DFT results

Calculations on Pd₃Au₃Sn₂ (Pmm2, #25) with SevenNet-l3i5 (machine-learned potential) yield a V/N of 18.0 Å³ per atom.

With PET-OMat-S (machine-learned potential), we obtain for Na₂NiCl₄ (I4₁/amd, #141) a ΔHf of -1.37 eV atom⁻¹.

With PBEsol, we obtain for CoNiSb₂ (P4mm, #99) a V/N of 16.5 Å³ per atom.

With HSE06@PBE, we obtain for TlGeI₃ (R3m, #160) a theoretical energy gap of 1.30 eV.